Computed values

Ta₂W (space group I4/mmm) by PET-OMAD-S (machine-learned potential) -> bulk modulus 203 GPa
V3Mo2 (space group R-3m) by PET-OMat-S (machine-learned potential) -> bulk modulus 206 GPa
YFe2SiP (space group I4mm) by SevenNet-l3i5 (machine-learned potential) -> bulk modulus 144 GPa
I₂Se₂Zr (space group C2/m) by MACE-MPA-0+D3(BJ) (machine-learned potential) -> bulk modulus 24 GPa
AsIn₂N (space group P-4m2) by PBEsol -> bulk modulus 84 GPa
Sr2AuN (space group R-3m) by MACE-MPA-0 (machine-learned potential) -> bulk modulus 45 GPa
Pb₅Se₆Sr (space group C2/m) by PET-OMat-S (machine-learned potential) -> bulk modulus 47 GPa
BiCdF₆Li (space group P3) by SevenNet-0 (machine-learned potential) -> bulk modulus 64 GPa
SrAu2Sn2 (space group P21/m) by PET-OMat-S (machine-learned potential) -> bulk modulus 58 GPa
AsSSi (space group P-1) by rVV10 -> bulk modulus 25 GPa
GeNbP (space group P4/nmm) by PBEsol -> bulk modulus 168 GPa
Bi₂HgInSb₂ (space group Pm) by HSE06 -> bulk modulus 32 GPa